r2SCAN meta-GGA predicts that AgRhZn2 (P4/mmm) has a ΔHf of -0.3 eV per atom.

r2SCAN+U predicts that CsCeCu2Cl8 (C2/m) has a mean atomic volume of 32 Å^3/atom.